[r²SCAN+rVV10] La4N2S3 (C2/m): atomic volume = 24.9 Å^3/atom
[r²SCAN+rVV10] Y3LaTe6 (P21/m, No. 11): E_hull = 9 meV/atom, cohesive energy Ec = 4.95 eV/atom, ρ = 5.84 g/cm^3, formation enthalpy with spin-orbit coupling = -1.718 eV/atom
[r2SCAN] ordered Sn0.75Ge0.25O2 (Immm, No. 71): single-crystal elastic constant C44 = 38.7 GPa, single-crystal elastic constant C55 = 94.0 GPa, single-crystal elastic constant C66 = 121 GPa
[r2SCAN] GaNi2Tm6 (Immm, No. 71): CIELAB lightness L* = 79, a* (CIELAB colour) = 0.00, colour coordinate b* = 5, chroma C* = 5
[r2SCAN] Al2FeY (Cmcm, No. 63): interband ε2 averaged over 800–2500 nm = 27
[r2SCAN] TaScMg2O6 (R3, No. 146): Ta quadrupolar coupling constant CQ (absolute value) = 647 MHz, maximum tantalum nuclear quadrupole resonance (NQR) frequency = 139 MHz
[r2SCAN] Al8Cu4Y (I4/mmm, No. 139): position of the reflectivity dip = 660 nm, reflectivity at the dip wavelength = 63 %
[r2SCAN] Mn5As (C2/m): ΔEf = -0.10 eV/atom
[r²SCAN+rVV10] N2H4·H2O (P3121, No. 152): ΔEf = -0.44 eV/atom
[r2SCAN] W3TaTi (Cm, No. 8): partial DOS of Ti 3d states at EF per eV and Ti atom = 1.19, partial DOS of Ta 5d states at EF per eV and Ta atom = 0.42, partial DOS of W 5d states at EF per eV and W atom = 0.52
[r2SCAN] ordered LaPdSb0.5P0.5 (P-6m2, No. 187): density of states at the Fermi energy = 0.28 per eV per atom
[r²SCAN+rVV10 shifted to the HSE06 gap] BiYO2I2 (P4mm, No. 99): long-wavelength index of refraction = 2.40, optical dielectric constant = 5.77, optical constant n at 589 nm = 2.53, long-wavelength birefringence = 0.162, optical birefringence at 589 nm = 0.198, Abbe number Vd = 14
[r2SCAN] Cu3Ba2O6 (P2/m, No. 10): magnetic moment = 0.00 Bohr magnetons per atom
[r²SCAN+rVV10] Sn2La5NTe (P4/mmm, No. 123): tin electric field gradient (Vzz) = -0.14 ×10²¹ V/m², EFG asymmetry (Sn) = 0.00, nitrogen electric field gradient (Vzz) = 4.58 ×10²¹ V/m², EFG asymmetry (N) = 0.00, N quadrupolar coupling constant CQ (absolute value) = 2.26 MHz, maximum nitrogen nuclear quadrupole resonance (NQR) frequency = 1.70 MHz
[r2SCAN] Ca2Ir3Ga9 (C2/c): number of electrons in occupied 5d states per Ir atom = 8.1, mean energy of the filled iridium 5d states measured from the Fermi level = -3.00 eV, number of electrons in occupied 4s states per Ga atom = 1.1, mean energy of the filled gallium 4s states measured from the Fermi level = -6.76 eV, number of electrons in occupied 4p states per Ga atom = 2.2, mean energy of the filled gallium 4p states measured from the Fermi level = -3.80 eV
[r2SCAN] L12 Al3Ho: density of states at the Fermi energy = 0.27 per eV per atom
[r²SCAN+rVV10] TlCs3Br6 (P21/c, No. 14): ΔEf = -1.48 eV/atom
[r2SCAN] Ni2ScLa (Amm2, No. 38): CIELAB lightness L* = 78, a* (CIELAB colour) = -1, colour coordinate b* = 0.00, chroma C* = 1
[r²SCAN+rVV10] RbNaCd2Br6 (R3): electron effective mass m* = 0.34 mₑ
[r2SCAN] Al6Ru5Ge (Immm, No. 71): average atomic basin volume of ruthenium from Bader analysis = 22.6 Å^3, average atomic basin volume of aluminum from Bader analysis = 5.2 Å^3, average atomic basin volume of germanium from Bader analysis = 18.3 Å^3
[r²SCAN+U] Li2FeV(PO4)2F2 (P-1): E_hull = 0.0 meV/atom, ρ = 3.32 g/cm^3
[r²SCAN+U] NpMnSr2O6 (P21/c, No. 14): valence-band effective DOS at room temperature = 5e+19 cm^-3, ΔE to next VB (same spin) = 0.00 eV, energy separation between the spin-up and spin-down valence-band maxima = 1.66 eV
[r2SCAN] NbLaSr2O6 (P21/c, No. 14): pressure coefficient of the band gap dE_g/dP = 12.6 meV/GPa, calculated bandgap volume deformation potential αV = -1.67 eV, calculated direct-gap volume deformation potential aV = -2.28 eV, hydrostatic bulk modulus = 132 GPa
[r2SCAN] GaY8As3Se4 (R-3m, No. 166): ΔEf = -1.84 eV/atom